Computed values

compound & space group & system & method & remark & result \\
\hline
CaPb$_3$F$_8$ & #221 & - & DFT-PBEsol & - & B$_0$ 78 GPa \\
ordered WGe$_{0.5}$Si$_{1.5}$ & #123 & - & hybrid DFT (HSE06) & - & DOS near E$_F$ (about ±0.4 eV) 0.085 states/eV per atom \\
Sc3SnO & Pm-3m & - & DFT (r2SCAN) & - & formation energy -1.6 eV atom⁻¹ \\
InGaAl4N3P3 & Cm, No. 8 & +1.5% uniaxial strain parallel to [100] & r2SCAN0+SOC & - & volume per atom 16 Å3/atom \\
Na$_2$LiSb & #216 & - & MACE-MPA-0 (machine-learned potential) & - & G$_H$ 15.01 GPa; Young's modulus (Voigt–Reuss–Hill average) 38.44 GPa; stiffness matrix element C11 40.78 GPa; stiffness matrix element C12 23.41 GPa; stiffness matrix element C44 21.64 GPa; ν$_H$ 0.281 \\
CdBe$_3$SeTe$_3$ & #38 & - & PBEsol+D3(BJ) & - & average electron effective mass 0.24 mₑ \\
AlBN2 & R3m & +0.8% uniaxial strain along [0001] & CHGNet 0.3.0 (machine-learned potential) & - & volume per atom 8 Å3/atom \\
MoWO$_5$ & #38 & - & PET-MAD-S 1.6 (machine-learned potential) & - & lowest q = 0 optical phonon frequency ν$_{opt}$ (minus sign if imaginary) 79.16 cm-1 \\
CaYRu$_2$Si$_2$ & #99 & - & PET-OMat-S (machine-learned potential) & - & stiffness matrix element C44 35.40 GPa; ν$_H$ 0.250; longitudinal acoustic velocity (polycrystalline average) 5.193 km/s; transverse acoustic velocity v$_T$ in polycrystalline form 2.999 km/s; θ$_D$ from elastic constants 366.5 K \\
Ga3AlPAs3 & Amm2 & - & DFT (LDA) & - & volume per atom 22 Å3/atom \\
Ta$_2$WN$_3$ & #190 & - & DFT-PBEsol & without LO-TO splitting & highest-frequency Γ mode without LO–TO splitting 677 cm-1 \\
KAsS$_2$ & #164 & - & HISS & - & calculated energy band gap 1.6 eV \\
Ga5AlP4Sb2 & Pmm2 & +1.5% biaxial strain in the (001) plane & hybrid DFT (HSE06) & without LO-TO splitting & highest-frequency Γ mode without LO–TO splitting 407 cm-1 \\
Pt$_2$AuIn & #123 & - & optB86b-vdW & - & volume per atom 17 Å3/atom \\
tetradymite-type Bi$_2$Te$_2$Se & #166 & uniaxial strain ∥ [1-100]: +1.5% & PET-OMat-S+D3(BJ) (machine-learned potential) & - & lowest q = 0 optical phonon frequency ν$_{opt}$ (minus sign if imaginary) 39.32 cm-1 \\
Sr2AuP & Fm-3m & - & SOGGA & - & average electron effective mass 0.13 mₑ \\
CsAlS$_2$ & #15 & uniaxial strain ∥ [010]: +0.8% & DFT-PBEsol & - & volume per atom 30 Å3/atom \\
Ga2Al2S2Te3Se & P1 & - & PBEsol+D3 & - & ΔE$_{mix}$ vs. Cc GaAlSSe$_2$ and Cc GaAlSTe$_2$ 9.998 meV per atom \\
ZrTiO2 & P321 & - & DFT (LDA) & - & DOS near E$_F$ (about ±0.4 eV) 0.245 states/eV per atom \\
KYTe$_2$ & #166 & - & HSEsol & - & calculated energy band gap 1.9 eV \\
PbCd$_3$Se$_2$Te$_2$ & #8 & - & hybrid DFT (HSE06) & - & formation energy -0.5 eV atom⁻¹ \\
cubic cadmium peroxide & #205 & biaxial ε$_∥$ = -1.2%, (110) plane & PET-OMAD-S (machine-learned potential) & - & E(ε) − E(0) 1.789 meV per atom; direction-averaged in-plane stress σ$_{ip}$ (positive for tension) -1.884 GPa \\
Cs4Au4Se2TeS & Imm2 & - & DFT (r2SCAN) & - & formation energy -0.9 eV atom⁻¹ \\
ordered Co$_2$Ge$_{0.5}$Si$_{0.5}$ & #123 & constrained to the Pt$_4$GeSi lattice & MS0 & - & DOS near E$_F$ (about ±0.2 eV) 0.537 states/eV per atom; spin polarisation of the electronic states near the Fermi level 19.23 %; largest local spin magnetic moment μ$_{spin}$ 1.428 μ_B \\
CoSr$_2$I$_6$ & #12 & - & PBEsol+SOC & - & net spin moment 0.3 μB/atom \\
CaRu$_2$Al$_3$ & #123 & - & r2SCAN+rVV10 & doubtful: it includes the strain energy of another functional's geometry & formation energy -0.5 eV atom⁻¹ \\
Y$_2$Sc$_2$AlN$_5$ & #160 & uniaxial strain ∥ [1-100]: -1% & hybrid DFT (HSE06) & without LO-TO splitting & highest-frequency Γ mode without LO–TO splitting 691 cm-1 \\
Ag$_2$Ga$_2$GeO$_6$ & #12 & under 6 GPa & PET-OMAD-S (machine-learned potential) & - & volume per atom 12 Å3/atom \\
Ca$_3$PbF$_8$ & #221 & - & DFT-PBEsol & - & ε$_s$ 11 \\
ZrNbCr4 & F-43m & - & DFT (LDA) & - & volume per atom 14 Å3/atom \\
Ca2PF & Pmmn & +2% biaxial strain in the (001) plane & r2SCAN+D3(BJ) & - & calculated energy band gap 1.6 eV \\
trimagnesium dinitride & #167 & - & PET-OMAD-S (machine-learned potential) & - & mean κ$_{lat}$ (T = 300 K) 12.47 W m⁻¹ K⁻¹; κ$_L$ (⊥ c, 300 K) 11.91 W m⁻¹ K⁻¹; κ$_{ph}$ ∥ c at room temperature 13.59 W m⁻¹ K⁻¹; directionally averaged lattice thermal conductivity at room temperature without isotope scattering 12.88 W m⁻¹ K⁻¹ \\